Computed values

* rhombohedral LaNi2Si in #166: r2SCAN+SOC (remark: not checked against measurements) electron-phonon coupling constant λ 0.361, transport electron-phonon coupling constant λ_tr (along a) 0.345, transport electron-phonon coupling constant λ_tr (along c) 0.428, logarithmic average phonon energy ω_log 14.4 meV
* the reaction Mo(PF3)6(g) + Si2Cl6(g) + 3 H2(g) → MoSi2(s) + 6 PF3(g) + 6 HCl(g): ωB97M(2) with measured sublimation enthalpies and rev-vdW-DF2's formation energy of the solid (remark: the same calculation in ωB97M-V missed its lab check) reaction enthalpy at 298 K 5.78 eV